Calculated properties

With r²SCAN+rVV10, we obtain for orthorhombic Pca2_1 HfO2 doped with Sn on 6.25% of the cation sites, with uncompensated vacancies on 3.12% of the O sites (stress-free, one quasi-random Hf30Sn2O62 cell, uniform polarization reversal with the polar and spacer layers swapping roles) (remark: not checked against measurements; another path to the same state is lower) a polarization switching barrier of 92.7 meV per formula unit.
With HSE06 on r²SCAN+rVV10 geometries, we obtain for a polar o-phase (Pca21) HfO2 (001) film with 8 layers of metal ions and vacuum on both sides (polar axis c, in-plane lattice relaxed, with areas as cut, bare, faces named by its polarization as cut) (remark: not checked against measurements; the film left that phase as it relaxed, and what it became depends on the search; the k-mesh can miss a band edge) an ionization energy I at the face with positive polarization charge of 8.46 eV, an ionization energy of the negative polar surface of 8.46 eV, an Eea (positively polarised face) of 2.90 eV, an EA of the negatively polarized surface of 2.90 eV and a calculated energy band gap (counting any surface states) of 5.6 eV.
Calculations on the aqueous SiH(GeH3)2-GeH3 + HF2⁻ reaction (Si–Ge cleavage, SiGe cluster model) (3 further explicit waters, etchant at 1 mol/L, associative path) with LC-ωPBE-D3(BJ)/SMD//B3LYP-D4 (remark: this method missed its lab check) yield a G_rel of the 4th TS (2 hydrogen transfers, 25 °C, zero at separated reactants) of 114.5 kJ mol⁻¹ and a free energy of the product complex with respect to the isolated reactants at 25 °C of -20.6 kJ mol⁻¹.
With r2SCAN, we obtain for a Pt_N center in HfN (space group Fm-3m) a Bader charge on Pt of -1.94 e, a Pt magnetic moment of 0.0 μB, a relaxation volume of 17.7 Å^3 and a closest Pt-Hf contact of 2.48 Å.
Calculations on the gas-phase reaction Rh(C5Me5)(CO)2 + H2 → RhH(CO)2 + C5Me5H with ωB97M(2)//PBE0-D3(BJ) (remark: not checked against measurements; the saddle lies below the separated products; oxidative addition wasn't searched) yield a single-step enthalpy of the transition state relative to separated reactants at 298 K of 177.1 kJ mol⁻¹.
With rev-vdW-DF2 with spin-orbit coupling, we obtain for a 3-layer stack of InSe in AbbA BaaB AbbA stacking (sites lettered from the bottom, anions in capitals) (remark: not checked against measurements) an average electrostatic potential at the atoms of layer 2 relative to those of layer 1 (layers numbered from the bottom) of 16.6 mV and an average electrostatic potential at the atoms of layer 3 relative to those of layer 2 (layers numbered from the bottom) of -16.6 mV.
With transition-state theory on HSE06-D3(BJ)//r²SCAN+rVV10, we obtain for MoO2Br2 adsorbed on a-Ta2O5 with a surface OH coverage of 4.7 per nm² (1.27 nm² cell, gas at 10 Pa) (remark: not checked against measurements; includes a surface proton's move; one patch of a glass that a learned potential made; the slab has a lower form) a log10 of the equilibrium fractional coverage by the intact molecule at 250 °C, ignoring reactions of 0.0.
Calculations on the gas-phase reaction Al(CH3CH(CH3)O)(CH3)2 + Si(OH)3(Si(OH)3) → Al(Si(OH)3)(CH3)2 + Si(OH)3(OCH(CH3)2) (second reactant: a molecular model of an oxygen vacancy, which is an Si-Si bond; surface modeled: silica) with r²SCAN-D4//ωB97X-D3(BJ) (remark: not checked against measurements; another of the model's groups binds in the highest saddle, which may lie too low) yield a H(TS) − ΣH(isolated starting reactants) at 298 K for step 1 of 2 on the singlet path of -34.0 kJ mol⁻¹.
Calculations on gaseous Ge(allyl)Cl3⁺ (doublet, cation of: (allyl)trichlorogermane) with ωB97X-D3(BJ) yield a Hirshfeld charge q(Ge) of 0.48 e, a Hirshfeld charge on the C3H5 (allyl) ligand of 0.58 e, a Hirshfeld partial charge on each chlorine atom of -0.03 e, a Hirshfeld atomic spin population of germanium of 0.09, a Hirshfeld spin population on the allyl ligand of 0.83 and a Hirshfeld spin density on each chlorine atom of 0.02.
Calculations on an O atom (neighbours Ga at 1.81 Å (which has 2 O), Zn at 1.95 Å (4 O), Zn at 1.96 Å (4 O); 2.84 Å from the defect) at an O vacancy holding one H (charge -1; as H on metal; the missing O was bonded to 2 Ga and 1 Zn; nearest metals Ga at 1.7 Å, Ga at 1.8 Å, Zn at 3.1 Å, Zn at 3.3 Å and In at 3.4 Å) in low-density a-InGaZnO4 (ρ = 5.24 g/cm³) with r2SCAN (remark: such values missed their lab check; a learned potential made the glass; metals trap two of the electrons, and in HSE06 such forms are almost never as stable as charge +1) yield a ¹⁷O C_Q of -4.19 MHz and a quadrupolar asymmetry parameter ηQ of 0.64.
Calculations on gas-phase negative ion formation via e⁻ + SiFCl2 → SiCl2 + F⁻ with ωB97M-V//ωB97X-D3(BJ) (remark: not checked against measurements) yield a thermochemical reaction threshold ΔE(0 K) of 1.13 eV.
Calculations on a Hf atom (in Br3Hf; bonded to 3 Br, and to 4 N of the surface) of the adsorbed product of the step N-H* + HfBr4 → N-HfBr3* + HBr on β-Si3N4(0001) (6.0 NH2/nm², 6.0 NH/nm²) (coverage 0.67 per nm²) with HSE06 ΔSCF on r²SCAN+rVV10 geometries (remark: its lab check passed, but had no case like this; its calibration, in a metal, may not carry over; the product may have lower forms; less sure, as electrons probably drifted into a level that the hole pulls down; less sure for a transition metal in a compound) yield a Hf 4f7/2 BE (vs. E_vac of the adsorbate-free surface, one-point calibration to experiment) of 20.26 eV.
With rev-vdW-DF2 on r²SCAN+rVV10 geometries, we obtain for one Al atom on free-standing monolayer 1H-MoS2 with a 21.8° tilt boundary of pentagons and heptagons, with Mo-Mo bonds (remark: the same calculation in r2SCAN+rVV10 missed its lab check) an E_bind at the most favourable binding site, free-atom reference, positive when bound of 3.50 eV and a most favourable site energy, adatom on the perfect sheet taken as zero of -2.00 eV.
With r2SCAN, we obtain for an O atom (bonded to 4 In at 2.11 to 2.18 Å) in amorphous In-Zn oxide (In:Zn = 1:1) (defect-free, quenched sample 2) (remark: such values missed their lab check; a learned potential made the glass; the sign means little, as η is near 1) a ¹⁷O C_Q of -1.40 MHz and a quadrupolar asymmetry parameter ηQ of 0.94.
With r2SCAN, we obtain for a Zn atom (bonded to 4 O at 1.88 to 2.08 Å) (the 3rd highest in coupling of 3 such) in amorphous In-Ga-Zn oxide (In:Ga:Zn = 1:1:4) (defect-free, quenched sample 2) (remark: such values missed their lab check; a learned potential made the glass) a C_Q(⁶⁷Zn) of -23.3 MHz and a quadrupolar asymmetry parameter ηQ of 0.74.
With transition-state theory on rev-vdW-DF2//r²SCAN+rVV10 (no better than guessing on published processes), we obtain for the initial uptake of Mo(C6H6)2 with no inhibitor on clean (110) surface of molybdenum in comparison with amorphous HfO2 bearing 6.7 OH per square nanometer (precursor at 10 Pa) (remark: this method missed its lab check on sticking probabilities; first steps on ideal surfaces, not a film's selectivity; one patch of a glass that a learned potential made; this approach missed its lab check on selectivity; uptake on HfO2 is rough; uptake on Mo(110) may be too high) a log10 of the relative uptake rate on Mo(110) versus HfO2 at 150 °C of 12.7, a log10 of the relative uptake rate on Mo(110) versus HfO2 at 250 °C of 11.0 and a log10 of the relative uptake rate on Mo(110) versus HfO2 at 350 °C of 9.8.
With r²SCAN ΔSCF on r²SCAN+rVV10 geometries, we obtain for a surface Al atom (bonded to 3 O, and to N of the adsorbate; 0.3 Å above the adsorbate-free surface's top heavy atom) beside intact adsorbed NH3 on clean α-Al2O3(0001) (coverage 0.73 per nm²) (remark: its calibration, in a metal, may not carry over) an Al 2p3/2 BE (vs. E_vac of the adsorbate-free surface, one-point calibration to experiment) of 78.43 eV.
Calculations on interstitial B diffusion in Co (space group P63/mmc) (ferromagnetic, at the highest saddle for diffusion within the (001) plane, B next to 6 Co) with RPBE (remark: rough, from a coarse k-mesh) yield a relaxation volume of 9.5 Å^3.
Calculations on the reaction SiHCl(g) + H* → SiH2Cl* (insertion in a surface bond) at a surface Si atom on H-covered 4H-SiC(0001) (0.98 nm² cell) with ωB97M-V//r²SCAN+rVV10 (remark: not checked against measurements) yield an adsorption energy before reaction (negative if bound) of -0.36 eV and an energy change on going from the separated reactants to the product of -1.82 eV.
Calculations on a pair of neutral N and Sc atoms in vacuum (lowest electronic state found, classical scattering by the repulsive part of the potential, by centre-of-mass energy) with scalar-relativistic ωB97M-V (remark: not checked against measurements; the basis may hold a barely bound electron too tightly) yield a MTCS at 300 eV of 1.17 Å², a MTCS at 1000 eV of 0.521 Å² and a MTCS at 3000 eV of 0.207 Å².
Calculations on Si nitride Si-N bond cleavage by HF + H3O⁺ (Si(OH)3-NH2 cluster, water as solvent) (3 further explicit waters, etchant at 1 mol/L, its parts already together, associative path) with ωB97M-V/C-PCM//B3LYP-D4 (remark: this method missed its lab check; ωB97M-V's Si-N barriers are far below those from measured etch rates) yield an activation free energy at 25 °C (largest rise from the reactants or any earlier minimum) of 25.7 kJ mol⁻¹ and a log10 of the Eyring rate constant per bond (s⁻¹) at 25 °C and 1 M preassociated etchant of 8.3.
With LAK ΔSCF on r²SCAN geometries, we obtain for a Zn atom (with a share of the trapped electrons; neighbours O at 1.92 and 1.94 Å; nearest metal Zn at 2.39 Å; 1.74 Å from the defect) at an O vacancy holding one H (charge -1; as H on metal; the missing O was bonded to 1 In and 3 Zn; nearest metals Zn at 1.5 Å, Zn at 1.7 Å, Zn at 1.8 Å, Zn at 2.6 Å and Zn at 2.9 Å) in amorphous indium-zinc oxide (1:3 In:Zn) (remark: not checked against measurements; a learned potential made the glass; metals trap two of the electrons, and in HSE06 such forms are almost never as stable as charge +1; without the cell's charged background, about 0.2 eV higher per unit of positive charge) a XPS chemical shift ΔEb of the Zn 2p level relative to its mean in the defect-free film of 0.48 eV.
Calculations on SiN adsorbed on Ni/Si-terminated NiSi(111) with rev-vdW-DF2 (remark: this method missed its lab check) yield a formation energy relative to NH3(g), SiH4(g) and H2(g) of -0.25 eV.
With scalar-relativistic CCSD(T), we obtain for a pair of neutral Zr and Tl atoms in vacuum (lowest electronic state found, relative to the separate atoms) (remark: not checked against measurements; lacks spin-orbit coupling, which matters here) an E_int at R = 1.1 Å of 182.1 eV, an E_int at R = 1.2 Å of 120.9 eV, an E_int at R = 1.3 Å of 81.66 eV, an E_int at R = 1.4 Å of 55.74 eV, an E_int at R = 1.5 Å of 38.34 eV and an E_int at R = 1.6 Å of 26.37 eV.